MgPb (space group P4/mmm) (+1.2% biaxial strain in the (001) plane) was studied in PBE (remark: without LO-TO splitting), where its top zone-centre optical mode equals 138 cm⁻¹.